We ran r²SCAN+rVV10 on one CO molecule on free-standing monolayer h-BN with a triangular nine-atom hole (six B and three N) whose 9 rim atoms each carry one H (activated complex for permeation) and found that its center-of-mass distance from the midplane of the sheet is 0.06 Å, its lateral distance of the center of mass from the defect center is 0.44 Å, its acute angle between the line from the molecule's O to its C and the sheet's normal is 29 degrees, its q_Bader(molecule) is -0.02 e, its smallest separation between oxygen in the molecule and hydrogen in the sheet is 2.22 Å and its smallest separation between carbon in the molecule and hydrogen in the sheet is 2.37 Å.